According to HSE12s, InPtCuCe₂ (space group Pmc2₁, #26) (remark: doubtful: it includes the strain energy of another functional's geometry) has an alloy formation enthalpy from the P4/mbm parent compounds Ce₂Pt₂In and Ce₂Cu₂In of -34.78 meV per atom.